Computed values

Task: estimate the r²SCAN result for Y4Ge2N [I4/mmm].
Answer: resistivity times mean free path along worst axis 25.4 ×10⁻¹⁶ Ω m²

Task: estimate the r²SCAN result for ordered CaIn1.5Ga0.5 [P3m1].
Answer: resistivity times mean free path along worst axis 141 ×10⁻¹⁶ Ω m²

Q: What does r²SCAN give for Ag3Au2Zn9 [C2/m]?
A: The resistivity times mean free path along worst axis is 17.2 ×10⁻¹⁶ Ω m².

Q: What does r²SCAN give for Mg2In5 [I4/mmm]?
A: The resistivity times mean free path along worst axis is 31.0 ×10⁻¹⁶ Ω m².

Task: estimate the r²SCAN result for Ca2PdZn3Ge4 [P-4m2].
Answer: resistivity times mean free path along worst axis 22.5 ×10⁻¹⁶ Ω m²

Task: estimate the r²SCAN result for ScMg2 [C2/m].
Answer: resistivity times mean free path along worst axis 24.8 ×10⁻¹⁶ Ω m²

Task: estimate the r2SCAN+rVV10 result for AuSb2As2 [C2/m].
Answer: resistivity times mean free path along worst axis 43.7 ×10⁻¹⁶ Ω m²

Q: What does r²SCAN give for BaMg4Si3 [P4/mmm]?
A: The resistivity times mean free path along worst axis is 144 ×10⁻¹⁶ Ω m².

Task: estimate the r²SCAN result for BaIr2B2 [I4/mmm].
Answer: resistivity times mean free path along worst axis 41.9 ×10⁻¹⁶ Ω m²

Q: What does r²SCAN give for Hf2ZrTiN [P4/mmm]?
A: The resistivity times mean free path along worst axis is 14.4 ×10⁻¹⁶ Ω m².

Q: What does r²SCAN give for SrLa2Ni2 [P4/mbm]?
A: The resistivity times mean free path along worst axis is 22.6 ×10⁻¹⁶ Ω m².

Task: estimate the r2SCAN+rVV10 result for ScSe (scandium monoselenide) [Cmcm].
Answer: resistivity times mean free path along worst axis 68.9 ×10⁻¹⁶ Ω m²

Q: What does r²SCAN give for NbNiPd [Cmcm]?
A: The resistivity times mean free path along worst axis is 18.6 ×10⁻¹⁶ Ω m².

Q: What does r²SCAN give for Ca2Ag5Au4 [Fmmm]?
A: The resistivity times mean free path along worst axis is 20.9 ×10⁻¹⁶ Ω m².

Q: What does r²SCAN give for Ca2AuZn7 [P-4m2]?
A: The resistivity times mean free path along worst axis is 17.1 ×10⁻¹⁶ Ω m².

Q: What does r²SCAN give for HfAs2 (hafnium diarsenide) [I4/mcm]?
A: The resistivity times mean free path along worst axis is 47.5 ×10⁻¹⁶ Ω m².

Q: What does r²SCAN give for Zr3TaZn8 [R3m]?
A: The resistivity times mean free path along worst axis is 42.9 ×10⁻¹⁶ Ω m².

Task: estimate the r²SCAN result for Ni4Ir3Zn [C2/m].
Answer: resistivity times mean free path along worst axis 13.5 ×10⁻¹⁶ Ω m² and spin polarisation of current 23 %

Task: estimate the r²SCAN result for LaAuZn3 [I4mm].
Answer: resistivity times mean free path along worst axis 16.2 ×10⁻¹⁶ Ω m²

Q: What does r²SCAN give for Ag5SeO6 [C2/m]?
A: The resistivity times mean free path along worst axis is 277 ×10⁻¹⁶ Ω m².

Q: What does r²SCAN give for SrRuAs2 [P4/nmm]?
A: The resistivity times mean free path along worst axis is 502 ×10⁻¹⁶ Ω m².

Q: What does r²SCAN give for YInSn2 [I4/mmm]?
A: The resistivity times mean free path along worst axis is 17.0 ×10⁻¹⁶ Ω m².

Q: What does r²SCAN give for CaPtCuGa2 [I-4m2]?
A: The resistivity times mean free path along worst axis is 13.7 ×10⁻¹⁶ Ω m².

Task: estimate the r²SCAN result for Ni7GeP2 [I4/mmm].
Answer: resistivity times mean free path along worst axis 26.8 ×10⁻¹⁶ Ω m² and spin polarisation of current 28 %

Task: estimate the r²SCAN result for NbNiRh [Amm2].
Answer: resistivity times mean free path along worst axis 34.2 ×10⁻¹⁶ Ω m²

Task: estimate the r²SCAN result for Ni7IrPt4 [P-3m1].
Answer: resistivity times mean free path along worst axis 48.1 ×10⁻¹⁶ Ω m²

Task: estimate the r2SCAN+rVV10 result for AgInS2 (silver indium sulfide) [P3m1].
Answer: resistivity times mean free path along worst axis 345 ×10⁻¹⁶ Ω m²

Q: What does r²SCAN give for Mg2Rh4GaGe [P4/mmm]?
A: The resistivity times mean free path along worst axis is 20.9 ×10⁻¹⁶ Ω m².

Task: estimate the r²SCAN result for CaMnRhGe2 [I-4m2].
Answer: resistivity times mean free path along worst axis 36.2 ×10⁻¹⁶ Ω m²

Q: What does r²SCAN give for La4Co2Cu [Cmcm]?
A: The resistivity times mean free path along worst axis is 26.8 ×10⁻¹⁶ Ω m².

Q: What does r²SCAN give for La4ZnGa3 [I4/mmm]?
A: The resistivity times mean free path along worst axis is 23.6 ×10⁻¹⁶ Ω m².

Q: What does r²SCAN give for Zr2V17 [R-3m]?
A: The resistivity times mean free path along worst axis is 19.2 ×10⁻¹⁶ Ω m² and the spin polarisation of current is -1 %.